Calculated properties

| Compound | Case | Functional | Remark | Zero-point correction to the forward barrier (with hydrogen) [eV] | Zero-point correction to the forward barrier (with deuterium) [eV] | Zero-point correction to the reverse barrier (with hydrogen) [eV] | Zero-point correction to the reverse barrier (with deuterium) [eV] | Zero-point correction to the reaction energy (with hydrogen) [eV] | Zero-point correction to the reaction energy (with deuterium) [eV] |
|---|---|---|---|---|---|---|---|---|---|
| carbon dangling bond (C on a top-layer Si site, with three C neighbors) near the interface between SiO<sub>2</sub> and the polar faces of 4H-SiC (model 4) | 0.9 Å into the 4H-SiC from interface 1, the Si face, (0001), of 4H-SiC against SiO2, total charge +1, reaction: C-H → bare C + H in a nearby bond | r2SCAN | one path at one site in one model; the bonds that change differ from those named; only H's modes are counted; the same calculation in HSE06 missed its lab check | -0.134 | -0.095 | -0.073 | -0.052 | -0.061 | -0.043 |
| As dangling bond (back-bonds to one As, one Ga and one In) near Al<sub>2</sub>O<sub>3</sub> on In<sub>0.5</sub>Ga<sub>0.5</sub>As(001) with an As-terminated surface | 1.3 Å into the In0.5Ga0.5As from interface 1, the upper As-terminated (001) face of In0.5Ga0.5As against Al2O3, total charge 0, reaction: As-H + HF → As-F + H2 | r2SCAN | one path at one site in one model; an end point may not be fully relaxed; more than one step, with one saddle converged; the path dips below its start; only H's modes are counted, with one too many at the saddle; not checked against measurements | -0.107 | -0.076 | -0.003 | -0.002 | -0.104 | -0.074 |
| an O vacancy near the interface of amorphous SiO2 on amorphous InGaZnO4 (model 2) | 6.6 Å into the amorphous InGaZnO4 from interface 1, total charge +2, reaction: H in the O vacancy + H on a nearby anion → the vacancy + H2 | r2SCAN | one path at one site in one model; the end is hardly a minimum; the reactants have a lower arrangement; only H's modes are counted, with one too many at the saddle; not checked against measurements | -0.105 | -0.074 | -0.006 | -0.004 | -0.099 | -0.070 |
| regular Hf-O bond near the interface of monoclinic HfO2(001) on amorphous SiO2 | 0.3 Å into the monoclinic HfO2 from interface 1, total charge 0, reaction: Hf-O + NH3 → Hf-NH2 + H-O | r2SCAN | one path at one site in one model; only H's modes are counted, with one too many at the saddle; not checked against measurements | -0.077 | -0.054 | -0.044 | -0.031 | -0.033 | -0.023 |
| Si_3≡Si• defect near the interface of the HfO<sub>2</sub>/SiO<sub>2</sub>/Si(001) stack | 0.4 Å into the Si from interface 1, the upper (001) face of Si against SiO2, total charge +1, reaction: Si-H + H on an anion → bare Si + H2 | r2SCAN | one path at one site in one model; the reactants have a lower arrangement; the products have a lower arrangement; only H's modes are counted; the same calculation in HSE06 missed its lab check | -0.178 | -0.126 | -0.002 | -0.001 | -0.176 | -0.125 |
| oxygen vacancy near the a-Al<sub>2</sub>O<sub>3</sub>/a-InGaZn<sub>4</sub>O<sub>7</sub> interface | 0.7 Å into the amorphous Al2O3 from interface 1, total charge +1, reaction: H in the O vacancy → the vacancy + H on a nearby anion | r2SCAN | one path at one site in one model; the products have a lower arrangement; only H's modes are counted; not checked against measurements | -0.068 | -0.048 | -0.169 | -0.120 | 0.101 | 0.072 |
| oxygen vacancy near the a-HfO<sub>2</sub>/a-InGa<sub>3</sub>Zn<sub>2</sub>O<sub>8</sub> interface | 2.0 Å into the amorphous HfO2 from interface 1, total charge 0, reaction: the O vacancy + H2 → 2 H on its cations | r2SCAN | one path at one site in one model; only H's modes are counted, with one too many at the saddle; not checked against measurements | -0.129 | -0.091 | -0.095 | -0.067 | -0.034 | -0.024 |
| SiO<sub>2</sub> on Si<sub>0.75</sub>Ge<sub>0.25</sub>(001) pseudomorphic to Si | Si dangling bond (backed by two Si and one Ge, a centre of the Pb family) near the interface, 0.9 Å into the Si0.75Ge0.25 from interface 1, total charge -1, reaction: Si-H + H in a bond of the channel → bare Si + H2 | r2SCAN | one path at one site in one model; the bonds that change differ from those named; the products have a lower arrangement; only H's modes are counted; the same calculation in HSE06 missed its lab check | -0.107 | -0.076 | -0.057 | -0.041 | -0.050 | -0.035 |
| a regular O atom near the interface of amorphous HfO2 on amorphous InGaZn4O7 | 6.6 Å into the amorphous InGaZn4O7 from interface 2, total charge +1, reaction: O-H → H on another O, sought towards the channel's middle | r2SCAN | one path at one site in one model; only H's modes are counted; not checked against measurements | -0.138 | -0.097 | -0.149 | -0.106 | 0.012 | 0.008 |
| Si dangling bond with two Si and one O back bonds near the Si(001)/SiO<sub>2</sub> interface | 1.2 Å into the Si from interface 1, total charge 0, reaction: Si• + NH3 → Si-NH2 + H | r2SCAN | one path at one site in one model; the released atom ends up bonded, not free; an end point may not be fully relaxed; more than one step, with one saddle converged; the path dips below its end; only H's modes are counted, with one too many at the saddle; not checked against measurements | 0.002 | 0.001 | 0.154 | 0.109 | -0.152 | -0.107 |
| Ge2O≡Si• center near the interface of HfO<sub>2</sub>/SiO<sub>2</sub> with Si<sub>0.75</sub>Ge<sub>0.25</sub>(001) coherently strained to Si | 0.4 Å into the Si0.75Ge0.25 from interface 4, the lower (001) face of Si0.75Ge0.25 against SiO2, total charge -1, reaction: Si-H → H in one of that atom's back bonds | r2SCAN | one path at one site in one model; only H's modes are counted, with one too many at the saddle; the same calculation in HSE06 missed its lab check | -0.041 | -0.029 | -0.005 | -0.003 | -0.037 | -0.026 |
| an O vacancy near the interface of amorphous HfO2 on amorphous InGaZnO4 | 5.6 Å into the amorphous HfO2 from interface 2, total charge +2, reaction: H in the O vacancy + H on a nearby anion → the vacancy + H2 | r2SCAN | one path at one site in one model; the H2 is bound to the site; an end point may not be fully relaxed; may include a change elsewhere in the stack; the path dips below its end; the reactants have a lower arrangement; only H's modes are counted, with one too many at the saddle; not checked against measurements | 0.014 | 0.010 | 0.081 | 0.057 | -0.067 | -0.047 |
| intact Al–O bond near the amorphous Al<sub>2</sub>O<sub>3</sub>/amorphous In<sub>3</sub>GaZn<sub>2</sub>O<sub>8</sub> interface | 0.1 Å into the amorphous In3GaZn2O8 from interface 1, total charge 0, reaction: Al-O + H2 → Al-H + H-O | r2SCAN | one path at one site in one model; only H's modes are counted, with one too many at the saddle; not checked against measurements | 0.120 | 0.085 | 0.003 | 0.002 | 0.116 | 0.082 |